DFT results

[G0W0@r²SCAN] CaSn2As2 [R-3m] (remark: a lower bound): inelastic lifetime τ of 2 eV holes in the G0W0 approximation = 32.9 fs, inelastic scattering length of holes at 2 eV in the G0W0 approximation = 16.1 nm